{"formula": "CrN2Ta", "sg": "P-3m1, No. 164", "case": "constrained to the TaMoN2 lattice", "xc": "r2SCAN", "density of states within about 0.2 eV of the Fermi level [states/eV per atom]": 0.275, "mean Fermi velocity [10⁵ m/s]": 4.756, "spin polarisation near the Fermi level [%]": 14.06, "largest spin moment on one atom [μB]": 2.846}
{"formula": "Cu2CoMnO4", "sg": "I-4m2", "case": "+1% biaxial strain in the (001) plane", "xc": "PBE", "remark": "doubtful", "density of states within about 0.2 eV of the Fermi level [states/eV per atom]": 0.417, "spin polarisation near the Fermi level [%]": 37.79}